Q: What does r2SCAN give for monoclinic SrGe$_{2}$I$_{6}$ in C2/m, #12 (-2% biaxial strain in the (001) plane)?
A: The calculated direct band gap is 2.696 eV.